Simulation summary

| Formula | Symmetry | Method | E_f [eV atom⁻¹] |
|---|---|---|---|
| YPtGa3 | I-4m2 | SevenNet-l3i5 (machine-learned potential) | -0.7 |